DFT results

HSE12s predicts that NiAs-type NbS has a theoretical energy gap of 0.0 eV.
PET-OMat-S+D3(BJ) (machine-learned potential) gives Mg4Ti2SiGeN8 in Pm an enthalpy of formation of -1.2 eV/atom.
MACE-MPA-0 (machine-learned potential) gives La2Cu4GeP3 in P-4m2 a volume per atom of 17 A^3/atom.
PBEsol predicts that palladium replacing nickel (Pd_Ni) (next to 4 Cu and 8 Ni) in Ni3Cu in C2/m (on 1 of 27 sublattice sites) has a density of states within about 0.4 eV of the Fermi energy of 1.342 states/eV per atom, a spin polarization near the Fermi level of -52.80 %, a total spin magnetic moment of the cell of 13.81 μ_B and a maximum site-projected spin moment of 0.554 μ_B.